Computed values

* a-InGaZnO4 model prepared by cooling at 270 K/ps, Zn atom (bonded to 3 O; to 4 O without the defect; 1.67 Å from the defect) at an O vacancy (charge 0; the missing O was bonded to 1 Ga and 2 Zn; nearest metals Ga at 1.5 Å, Zn at 1.7 Å, Zn at 1.9 Å, Ga at 2.7 Å and Ga at 2.7 Å): HSE06 on r2SCAN geometries (remark: such values missed their lab check; a learned potential made the glass; includes a lasting rearrangement of the glass) ⁶⁷Zn quadrupole coupling constant (C_Q) 14.5 MHz